{"compound": "hydroxyl-covered m-HfO2(-111) with terminal OH at 2.3/nm², bridging OH at 2.3/nm² and H2O at 2.3/nm²", "system": "surface O atom (bonded to H and Hf, and to Al of the adsorbate; level with the adsorbate-free surface's top heavy atom) beside the adsorbed product of the step O-H* + AlMe3 → O-AlMe2* + CH4, coverage 0.76 per nm²", "method": "PBEsol ΔSCF on r2SCAN+rVV10 geometries", "remark": "its lab check passed, but had no case like this; the product may have lower forms", "core-level O 1s binding energy (from the vacuum level of the adsorbate-free surface, calibrated to one measured line) [eV]": 536.67, "core-level O 1s binding-energy shift (relative to the substrate's own line) [eV]": 1.79}
{"compound": "monoclinic ZrO2(-111) hydroxylated to 4.5 bridged OH groups/nm²", "system": "O atom (in OS; bonded to S, and to Zr of the surface) of reacted SOCl2 (split into OS (on O and Zr), HCl (with H from the slab, on Zr) and Cl (on Zr)), coverage 0.75 per nm²", "method": "HSE06 ΔSCF on r2SCAN+rVV10 geometries", "remark": "its lab check passed, but had no case like this; other products may be lower", "core-level O 1s binding energy (from the vacuum level of the adsorbate-free surface, calibrated to one measured line) [eV]": 536.64, "core-level O 1s binding-energy shift (relative to the substrate's own line) [eV]": 2.01}
{"compound": "low-cristobalite SiO2 (101) facet terminated by single silanols at 4.9/nm²", "system": "surface O atom (bonded to Si, and to Hf of the adsorbate; 0.3 Å below the adsorbate-free surface's top heavy atom) beside the adsorbed product of the step O-Hf(NEtMe)3* + AcOH → O-Hf(NEtMe)2(OAc)* + HNEtMe (earlier: Hf(NEtMe)4 binds at O-H and loses NEtMe as HNEtMe), coverage 0.61 per nm²", "method": "r2SCAN ΔSCF on r2SCAN+rVV10 geometries", "remark": "its lab check passed, but had no case like this; the product may have lower forms", "core-level O 1s binding energy (from the vacuum level of the adsorbate-free surface, calibrated to one measured line) [eV]": 536.30, "core-level O 1s binding-energy shift (relative to the substrate's own line) [eV]": -1.67, "initial-state part of the O 1s shift (relative to the substrate's own line) [eV]": -1.02, "final-state (screening) part of the O 1s shift (relative to the substrate's own line) [eV]": -0.65}
{"compound": "bare (0001) surface of α-Al2O3", "system": "O atom (bonded to C, and to Al of the surface) of intact adsorbed HCHO, coverage 0.73 per nm²", "method": "PBEsol ΔSCF on r2SCAN+rVV10 geometries", "core-level O 1s binding energy (from the vacuum level of the adsorbate-free surface, calibrated to one measured line) [eV]": 536.28, "core-level O 1s binding-energy shift (relative to the substrate's own line) [eV]": 0.82}